r²SCAN run on Sr2MnZrS5 (Cmc21) finished: mean net atomic charge of Sr from Bader analysis = 1.55 e, mean net atomic charge of Mn from Bader analysis = 1.18 e, mean net atomic charge of Zr from Bader analysis = 2.21 e, mean net atomic charge of S from Bader analysis = -1.30 e
r²SCAN run on Bi2 Mo2 O13 Te2 (P-1, No. 2) finished: mean net atomic charge of Bi from Bader analysis = 2.13 e, mean net atomic charge of Mo from Bader analysis = 2.80 e, mean net atomic charge of Te from Bader analysis = 2.40 e, mean net atomic charge of O from Bader analysis = -1.13 e
r²SCAN run on NiRuRh6 (P4/mmm) finished: mean net atomic charge of Ni from Bader analysis = 0.24 e, mean net atomic charge of Ru from Bader analysis = 0.26 e, mean net atomic charge of Rh from Bader analysis = -0.08 e
r²SCAN+rVV10 run on Br3 In1 Tl2 (R-3c, No. 167) finished: mean net atomic charge of Tl from Bader analysis = 0.66 e, mean net atomic charge of In from Bader analysis = 0.72 e, mean net atomic charge of Br from Bader analysis = -0.68 e
r²SCAN+rVV10 run on C8H12N2O6 (P21, No. 4) finished: mean net atomic charge of C from Bader analysis = 0.84 e, mean net atomic charge of H from Bader analysis = 0.29 e, mean net atomic charge of O from Bader analysis = -1.24 e, mean net atomic charge of N from Bader analysis = -1.35 e
r²SCAN run on Co1 Ga6 Ni5 (Immm, No. 71) finished: mean net atomic charge of Co from Bader analysis = -0.21 e, mean net atomic charge of Ni from Bader analysis = -0.36 e, mean net atomic charge of Ga from Bader analysis = 0.33 e
r²SCAN run on Au1 Cu2 In1 S4 (I-42m, No. 121) finished: mean net atomic charge of Cu from Bader analysis = 0.63 e, mean net atomic charge of Au from Bader analysis = 0.25 e, mean net atomic charge of In from Bader analysis = 1.30 e, mean net atomic charge of S from Bader analysis = -0.70 e
r²SCAN+rVV10 run on AgInBi (Immm) finished: mean net atomic charge of Ag from Bader analysis = -0.32 e, mean net atomic charge of In from Bader analysis = 0.27 e, mean net atomic charge of Bi from Bader analysis = 0.05 e
r²SCAN run on Cu2 Y3 (P4/mbm, No. 127) finished: mean net atomic charge of Y from Bader analysis = 1.18 e, mean net atomic charge of Cu from Bader analysis = -1.77 e
r²SCAN+rVV10 run on At6 Li2 U1 (P-31m, No. 162) finished: mean net atomic charge of Li from Bader analysis = 0.90 e, mean net atomic charge of U from Bader analysis = 1.86 e, mean net atomic charge of At from Bader analysis = -0.61 e
r²SCAN run on YCo6P4 (P-6m2) finished: mean net atomic charge of Y from Bader analysis = 1.71 e, mean net atomic charge of Co from Bader analysis = 0.15 e, mean net atomic charge of P from Bader analysis = -0.65 e
r²SCAN+U run on In1 Np1 O6 Sr2 (P21/c, No. 14) finished: mean net atomic charge of Sr from Bader analysis = 1.62 e, mean net atomic charge of In from Bader analysis = 1.96 e, mean net atomic charge of Np from Bader analysis = 2.64 e, mean net atomic charge of O from Bader analysis = -1.31 e
r²SCAN run on TaVGe (P-62m) finished: mean net atomic charge of Ta from Bader analysis = 0.79 e, mean net atomic charge of V from Bader analysis = 0.71 e, mean net atomic charge of Ge from Bader analysis = -1.50 e
r²SCAN run on SnP2O7 (P21/c) finished: mean net atomic charge of Sn from Bader analysis = 2.81 e, mean net atomic charge of P from Bader analysis = 3.92 e, mean net atomic charge of O from Bader analysis = -1.52 e
r²SCAN run on Pt6 Rh2 Zn1 (P42/mnm, No. 136) finished: mean net atomic charge of Rh from Bader analysis = 0.17 e, mean net atomic charge of Pt from Bader analysis = -0.19 e, mean net atomic charge of Zn from Bader analysis = 0.76 e
r²SCAN run on Ge1 In1 S5 Ta1 (P-1, No. 2) finished: mean net atomic charge of In from Bader analysis = 0.73 e, mean net atomic charge of Ge from Bader analysis = 1.41 e, mean net atomic charge of Ta from Bader analysis = 2.20 e, mean net atomic charge of S from Bader analysis = -0.87 e
r²SCAN run on Fe1 Rh5 V2 (Pbam, No. 55) finished: mean net atomic charge of V from Bader analysis = 1.24 e, mean net atomic charge of Fe from Bader analysis = 0.39 e, mean net atomic charge of Rh from Bader analysis = -0.57 e
r²SCAN run on Mg2 Ni4 Si3 (Cmce, No. 64) finished: mean net atomic charge of Mg from Bader analysis = 1.63 e, mean net atomic charge of Ni from Bader analysis = -0.80 e, mean net atomic charge of Si from Bader analysis = -0.02 e
r²SCAN+rVV10 run on K1 O2 Rb3 (C2/m, No. 12) finished: mean net atomic charge of Rb from Bader analysis = 0.75 e, mean net atomic charge of K from Bader analysis = 0.77 e, mean net atomic charge of O from Bader analysis = -1.51 e
r²SCAN+rVV10 run on Au1 La4 Se3 (P2/c, No. 13) finished: mean net atomic charge of La from Bader analysis = 1.57 e, mean net atomic charge of Au from Bader analysis = -1.82 e, mean net atomic charge of Se from Bader analysis = -1.48 e
r²SCAN run on Cu3Au-type ZrIr3 finished: mean net atomic charge of Zr from Bader analysis = 1.86 e, mean net atomic charge of Ir from Bader analysis = -0.62 e
r²SCAN+rVV10 run on Cs2MnZrSe4 (Fddd) finished: mean net atomic charge of Cs from Bader analysis = 0.81 e, mean net atomic charge of Mn from Bader analysis = 1.05 e, mean net atomic charge of Zr from Bader analysis = 1.87 e, mean net atomic charge of Se from Bader analysis = -1.14 e
r²SCAN run on Bi1 Cu1 Y4 (P21/m, No. 11) finished: mean net atomic charge of Y from Bader analysis = 1.13 e, mean net atomic charge of Cu from Bader analysis = -2.51 e, mean net atomic charge of Bi from Bader analysis = -2.00 e
r²SCAN+rVV10 run on C23H13Cl2NO (P-1) finished: mean net atomic charge of C from Bader analysis = 0.07 e, mean net atomic charge of H from Bader analysis = 0.11 e, mean net atomic charge of O from Bader analysis = -1.20 e, mean net atomic charge of N from Bader analysis = -1.34 e, mean net atomic charge of Cl from Bader analysis = -0.24 e